Simulation summary

| compound | space group | method | result | experimental value |
|---|---|---|---|---|
| WRu | Pmma, No. 51 | PBEsol | density 16.27 g/cm³; mean distance to the nearest neighbour 2.673 Å; lattice constant a 4.387 Å; lattice constant b 2.808 Å; lattice constant c 4.720 Å; mean distance from the Ru site to its 12 nearest neighbours 2.743 Å | - |
| Zn<sub>2</sub>SnO<sub>4</sub> | Pbam, No. 55 | r2SCAN | density 6.444 g/cm³; mean distance to the nearest neighbour 1.953 Å; lattice constant a 5.184 Å; lattice constant b 9.582 Å; lattice constant c 3.253 Å; mean distance from the Sn site to its 6 nearest neighbours 2.087 Å | Zn2SnO4 (spinel, Fd-3m): density 6.393 g/cm³ (X-ray density) |
| NaBaAs | F-43m | r2SCAN | density 3.727 g/cm³; mean distance to the nearest neighbour 3.241 Å; lattice constant a 7.485 Å; mean distance from the As site to its 8 nearest neighbours 3.241 Å | - |
| Hf<sub>2</sub>Ru<sub>6</sub>B | Fm-3m, No. 225 | r2SCAN | density 12.64 g/cm³; mean distance to the nearest neighbour 2.254 Å; lattice constant a 8.000 Å; mean distance from the Hf site to its 12 nearest neighbours 2.830 Å | - |
| NaLiMgTe<sub>2</sub> | P3m1, No. 156 | r2SCAN | density 3.663 g/cm³; mean distance to the nearest neighbour 2.853 Å; lattice constant a 4.607 Å; lattice constant c 7.632 Å; mean distance from the Te site to its first shell of neighbours 2.983 Å | - |
| RuGe<sub>2</sub> | Pnnm, No. 58 | r2SCAN | density 8.144 g/cm³; mean distance to the nearest neighbour 2.475 Å; lattice constant a 5.265 Å; lattice constant b 6.243 Å; lattice constant c 3.056 Å; mean distance from the Ru site to its 6 nearest neighbours 2.476 Å | - |
| SrCoS<sub>2</sub>O<sub>8</sub> | C2/m, No. 12 | HSE06 | density 3.520 g/cm³; mean distance to the nearest neighbour 1.606 Å; lattice constant a 8.189 Å; lattice constant b 5.221 Å; lattice constant c 7.490 Å; β of the conventional cell 93.91 ° | - |
| Zn<sub>3</sub>NF<sub>3</sub> | Pm-3m, No. 221 | r2SCAN | density 5.783 g/cm³; mean distance to the nearest neighbour 2.125 Å; lattice constant a 4.249 Å; mean distance from the Zn site to its 6 nearest neighbours 2.125 Å | - |